{"compound": "reaction Ru(dmbd)(CO)3* → Ru(dmbd)(CO)2* + CO* on Ru(10-15)", "system": "dmbd: 2,3-dimethylbutadiene", "method": "rev-vdW-DF2", "remark": "an earlier saddle may be higher; it probably has a faster way to split", "Ru–O distance in the transition state, breaking bond [Å]": 2.57, "modulus of the imaginary harmonic frequency of the transition structure on a rigid slab [cm^-1]": 57, "ΔZPE‡ (forward) [eV]": -0.05}
{"compound": "reaction Ru(acac)2* → Ru(acac)* + acac* on Al/Ru-terminated RuAl(110)", "system": "acac: acetylacetonate", "method": "rev-vdW-DF2", "remark": "a much lower path may exist; DFT didn't follow the whole path", "Ru–O distance in the transition state, breaking bond [Å]": 2.77, "modulus of the imaginary harmonic frequency of the transition structure on a rigid slab [cm^-1]": 70, "Bader charge on the adsorbate in the transition state (net) [e]": -2.20, "ΔZPE‡ (forward) [eV]": -0.10}